r²SCAN run on IrPtCuGa (F-43m) finished: interband ε2 (3 eV) = 12, interband ε2 (5 eV) = 6.6
r²SCAN run on TiAg4Zn5 (P4/mmm) finished: interband ε2 (0.5 eV) = 93, interband ε2 (0.75 eV) = 48, interband ε2 (1 eV) = 37, interband ε2 (1.25 eV) = 22, interband ε2 (1.5 eV) = 16, interband ε2 (2 eV) = 17